DFT results

Measurements on SrCu2O2 (I41/amd) find a band gap of 3.2 eV (p-type). At the DFT-HSE06 level, SrCu2O2 (I41/amd) (+1.5% (110) biaxial strain) shows a theoretical bandgap energy of 3.14 eV.